[HSE06] rock-salt magnesium selenide (Fm-3m), uniaxial strain ε = +1.2% along [001]: theoretical smallest direct gap = 3.426 eV [observed: unstrained MgSe (zinc blende, F-43m): band gap = 4.05 eV (300 K)]
[HISS+SOC] MgBiO3 (R-3): theoretical smallest direct gap = 2.515 eV